Computed values

Compound; Symmetry; System; Method; Remark; Result
Gd2SSe2; P-6m2; -; GGA-PBE; doubtful: the gap is so narrow that the bands may be inverted; directional harmonic mean hole mass ⟨1/mh*⟩⁻¹ 0.264 m_e
Sc2In2BN5; Cm, no. 8; -; GGA-PBEsol; doubtful; directional harmonic mean hole mass ⟨1/mh*⟩⁻¹ 0.708 m_e
Al2BN3; P3m1, no. 156; -; TPSS; -; directional harmonic mean hole mass ⟨1/mh*⟩⁻¹ 0.812 m_e
WSeS; P-3m1, no. 164; +2.4% uniaxial strain along [1-100]; GFN1-xTB (tight binding); -; "directional harmonic mean hole mass ⟨1/mh*⟩⁻¹ 0.869 m_e; strain energy 5.705 meV atom⁻¹; uniaxial stress σ (positive in tension) 4.152 GPa"
Al3B5N8; Pmm2, no. 25; at 1 GPa; rev-vdW-DF2; doubtful; directional harmonic mean hole mass ⟨1/mh*⟩⁻¹ 1.106 m_e
indium gallium aluminum oxide In2GaAlO6; P-6m2, no. 187; +2% biaxial strain in the (11-20) plane; GGA-PBEsol; doubtful; directional harmonic mean hole mass ⟨1/mh*⟩⁻¹ 1.851 m_e
copper gallium aluminum oxide Cu2GaAlO4; P-3m1, no. 164; on the lattice of Cu2InAlO4; GGA-PBEsol; doubtful; directional harmonic mean hole mass ⟨1/mh*⟩⁻¹ 3.888 m_e
GeSiN2O; P21; -; r²SCAN; doubtful; directional harmonic mean hole mass ⟨1/mh*⟩⁻¹ 1.992 m_e